DFT results

Calculations on molybdenum thermal ALD on the Mo(110) surface by alternating MoCl4 and HCHO pulses (doses: 10 Pa for 2 s then 100 Pa for 10 s, with 5 s purges) with a mean-field microkinetic model on r2SCAN+rVV10//rev-vdW-DF2 (worse than guessing on published processes) (remark: this model missed its lab check; saturation is unsure, as dense layers rebuild the surface; no growth of Mo, with solid C favoured; that may be false, as this functional puts deposition too far uphill; not yet steady) yield a net Mo growth per cycle (300 °C) of 0.00 atoms/nm². Calculations on the thermal ALD cycle MoF6 → purge → SiH3CH3 → purge for Mo3Si on the Si-terminated (110) surface of Mo3Si (doses: 10 Pa for 2 s then 100 Pa for 10 s, with 5 s purges) with a mean-field microkinetic model on optB88-vdW//rev-vdW-DF2 (worse than guessing on published processes) (remark: this model missed its lab check; saturation is unsure, as dense layers rebuild the surface; no growth of Mo3Si, with solid C favoured; that may be false, as this functional puts deposition too far uphill) yield a net Mo growth per cycle (300 °C) of 0.00 atoms/nm², a net Si growth per cycle (300 °C) of 0.00 atoms/nm², a net Mo growth per cycle (400 °C) of 0.00 atoms/nm² and a net Si growth per cycle (400 °C) of 0.00 atoms/nm².